Formula	Symmetry	Case	Theory	Remark	Result
Co2AgCu	I4/mmm	Ni substituting for Cu, 1 in 9	r2SCAN meta-GGA	doubtful: it includes the strain energy of another functional's geometry	substitution energy 0.04 eV
CdGe₂O₅ (010) surface	P-1, #2	9.9 Å film	HSE06 hybrid DFT	-	surface energy 1.15 J/m2
Ag2InBS4	I-4	(100) surface, 5.5 Å film	SevenNet-l3i5 (machine-learned potential)	-	surface energy 0.30 J/m2
AlB₂N₃	P6₃mc, #186	In_Al center, 25% In	HSE06 hybrid DFT	-	calculated gap between filled and empty levels 0.849 eV
WSTe	Pm, #6	free-standing 2D crystal, 2 layers	r2SCAN meta-GGA	-	ionization energy 4.99 eV
Ti4NbN4	I4/m	(100) surface, 13.3 Å film	HSE03	doubtful: it includes the strain energy of another functional's geometry	surface energy 2.38 J/m2
FeCoNi	-	(001) film, about 11 Å thick (on the ordered crystal's own axes), with Cu for the outermost Fe	HISS	-	net magnetic moment 1.59 μB/atom
Sr₂CdBi₂	Cmc2₁, #36	-	MACE-MPA-0 (machine-learned potential)	-	formation energy -0.71 eV/atom